Calculated properties

MgAs4O8 (P-1) / hybrid DFT (HSE06) / mean distance to the nearest neighbour: 1.828 Å / lattice constant a: 5.680 Å / lattice constant b: 5.930 Å / mean distance from the As site to its 6 nearest neighbours: 2.290 Å
Ni2CoAl3 (Cmmm), on the lattice of Ru2CoAl3 / DFT (r2SCAN) / mean distance to the nearest neighbour: 2.533 Å / mean distance from the Ni site to its 14 nearest neighbours: 2.713 Å
monoclinic In2Ga3P4Sb (No. 8), lattice fixed to that of In2Al3P4Sb / DFT (r2SCAN) / mean distance to the nearest neighbour: 2.429 Å / mean distance from the Ga site to its 4 nearest neighbours: 2.434 Å
niobium trisulfide-I (No. 2), +1.5% shear, axes [100] and [010] / HSE06+D3 / mean distance to the nearest neighbour: 2.229 Å / shortest distance from Nb to its first shell of neighbours: 2.432 Å / longest distance from Nb to its first shell of neighbours: 2.650 Å
trigonal MgPb3Sn2S6 (No. 156), lattice fixed to that of MgPb3Sn2Se6 / DFT (r2SCAN) (remark: doubtful: two programs disagree under PBEsol) / mean distance to the nearest neighbour: 2.818 Å
cubic lanthanum dialuminide (No. 227), lattice fixed to that of GdAl2 / DFT (PBEsol) / mean distance to the nearest neighbour: 2.928 Å / mean distance from the La site to its 16 nearest neighbours: 3.283 Å
YGe3 (I4/mmm), on the lattice of YSi3 / DFT (r2SCAN) / mean distance to the nearest neighbour: 2.683 Å / mean distance from the Ge site to its 5 nearest neighbours: 2.628 Å
orthorhombic SbNO2Cl6 (No. 65) / r2SCAN+D3(BJ) / mean distance to the nearest neighbour: 2.006 Å / lattice constant a: 7.837 Å / lattice constant b: 8.942 Å / lattice constant c: 6.750 Å / mean distance from the Cl site to its first shell of neighbours: 2.382 Å
orthorhombic In2Al3P4Sb (No. 44), lattice fixed to that of In2Al3As4Sb / DFT (r2SCAN) / mean distance to the nearest neighbour: 2.490 Å / mean distance from the P site to its 4 nearest neighbours: 2.545 Å
orthorhombic AgAuO2 (No. 63), lattice fixed to that of NaAuO2 / DFT (PBEsol) / mean distance to the nearest neighbour: 2.128 Å / mean distance from the Ag site to its 6 nearest neighbours: 2.462 Å
trigonal Hf3TiSe5Te3 (No. 156), +2.4% uniaxial deformation along [1-100], cell otherwise fixed / r2SCAN+D3(BJ) / mean distance to the nearest neighbour: 2.709 Å / shortest distance from Te to its first shell of neighbours: 2.812 Å / longest distance from Te to its first shell of neighbours: 2.862 Å
IrCuCdGa (I-4m2), on the lattice of IrCuZnGa / DFT (r2SCAN) / mean distance to the nearest neighbour: 2.643 Å / mean distance from the Cd site to its 12 nearest neighbours: 2.663 Å
zircon-type scandium phosphate, +2.4% uniaxial deformation along [100], cell otherwise fixed / DFT (r2SCAN) / mean distance to the nearest neighbour: 1.643 Å / shortest distance from Sc to its first shell of neighbours: 2.165 Å / longest distance from Sc to its first shell of neighbours: 2.269 Å
rhombohedral Hf4Mo3 (No. 166), lattice fixed to that of Nb4Mo3 / DFT (r2SCAN) / mean distance to the nearest neighbour: 2.756 Å / mean distance from the Hf site to its 8 nearest neighbours: 2.799 Å
orthorhombic AuAsS (No. 29), +3% (001) biaxial strain, out-of-plane dimension fixed / HSE06+D3 / mean distance to the nearest neighbour: 2.315 Å / shortest distance from As to its first shell of neighbours: 2.263 Å / longest distance from As to its first shell of neighbours: 2.489 Å
2H-indium arsenide, +1.6% (10-10) biaxial strain, out-of-plane dimension fixed / DFT (r2SCAN) / mean distance to the nearest neighbour: 2.664 Å / shortest distance from As to its first shell of neighbours: 2.664 Å / longest distance from As to its first shell of neighbours: 2.687 Å
hexagonal Ta2Nb2MoP5 (No. 187), -2.25% uniaxial deformation along [11-20], cell otherwise fixed / DFT (r2SCAN) / mean distance to the nearest neighbour: 2.494 Å / shortest distance from Ta to its first shell of neighbours: 2.508 Å / longest distance from Ta to its first shell of neighbours: 2.523 Å
AlGaNb2O8 (Cm), +1% uniaxial strain along [001], other dimensions held / DFT (r2SCAN) / mean distance to the nearest neighbour: 1.878 Å / shortest distance from O to its first shell of neighbours: 1.797 Å / longest distance from O to its first shell of neighbours: 2.209 Å
trigonal RbFeGaF6 (No. 149), +2.4% shear, axes [0001] and [1-100] / hybrid DFT (HSE06) / mean distance to the nearest neighbour: 2.021 Å / shortest distance from Rb to its first shell of neighbours: 2.807 Å / longest distance from Rb to its first shell of neighbours: 2.887 Å
tetragonal barium zirconate (No. 140) / DFT (r2SCAN) (remark: doubtful: two programs disagree under PBEsol) / mean distance to the nearest neighbour: 2.266 Å
trigonal Hf9Ta2NbO3 (No. 164), -2.25% uniaxial deformation along [0001], cell otherwise fixed / DFT (r2SCAN) / mean distance to the nearest neighbour: 2.374 Å / shortest distance from O to its first shell of neighbours: 2.196 Å / longest distance from O to its first shell of neighbours: 2.199 Å
CaPbTl2Se2Br2 (R3m), +3.6% shear strain between [0001] and [11-20] / r2SCAN+rVV10 / mean distance to the nearest neighbour: 3.009 Å / shortest distance from Pb to its first shell of neighbours: 2.987 Å / longest distance from Pb to its first shell of neighbours: 3.154 Å
CaMg2Ir (Cmcm), +1% biaxial strain in the (001) plane, other dimensions held / DFT (r2SCAN) / mean distance to the nearest neighbour: 2.795 Å / shortest distance from Ir to its first shell of neighbours: 2.716 Å / longest distance from Ir to its first shell of neighbours: 3.079 Å
trigonal Sn3Pb2Si3 (No. 156), lattice fixed to that of Sn3Ge2Si3 / DFT (r2SCAN) / mean distance to the nearest neighbour: 2.503 Å / mean distance from the Pb site to its 4 nearest neighbours: 2.577 Å
monoclinic BaSr3Au4Pb4 (No. 12), lattice fixed to that of BaSr3Au4Sn4 / DFT (r2SCAN) / mean distance to the nearest neighbour: 2.969 Å / mean distance from the Pb site to its 3 nearest neighbours: 2.795 Å
orthorhombic ZrPd6Ga (No. 38), +1.5% (001) biaxial strain, out-of-plane dimension fixed / DFT (r2SCAN) / mean distance to the nearest neighbour: 2.760 Å / shortest distance from Pd to its first shell of neighbours: 2.665 Å / longest distance from Pd to its first shell of neighbours: 2.910 Å
Mn3Co4Pb (P4/mmm), on the lattice of Mn3Co4Ge / DFT (r2SCAN) / mean distance to the nearest neighbour: 2.420 Å / mean distance from the Pb site to its 8 nearest neighbours: 2.573 Å
α-copper gallium oxide, +1.5% uniaxial deformation along [11-20], cell otherwise fixed / hybrid DFT (HSE06) / mean distance to the nearest neighbour: 1.895 Å / shortest distance from Cu to its first shell of neighbours: 1.863 Å / longest distance from Cu to its first shell of neighbours: 1.863 Å
monoclinic BaSiP2O8 (No. 12), -2.4% (001) biaxial strain, out-of-plane dimension fixed / hybrid DFT (HSE06) / mean distance to the nearest neighbour: 1.630 Å / shortest distance from Ba to its first shell of neighbours: 2.691 Å / longest distance from Ba to its first shell of neighbours: 2.925 Å
27H-SiC (P3m1), +1% biaxial strain in the (0001) plane, other dimensions held / hybrid DFT (HSE06) / mean distance to the nearest neighbour: 1.892 Å / shortest distance from C to its first shell of neighbours: 1.889 Å / longest distance from C to its first shell of neighbours: 1.898 Å
orthorhombic CrFCl2 (No. 71), +2% (001) biaxial strain, out-of-plane dimension fixed / r2SCAN+rVV10 / mean distance to the nearest neighbour: 2.153 Å / shortest distance from Cr to its first shell of neighbours: 1.955 Å / longest distance from Cr to its first shell of neighbours: 1.955 Å
tetragonal Ti4RhCo3 (No. 123), lattice fixed to that of Sc4RhCo3 / DFT (r2SCAN) / mean distance to the nearest neighbour: 2.700 Å / mean distance from the Ti site to its first shell of neighbours: 2.832 Å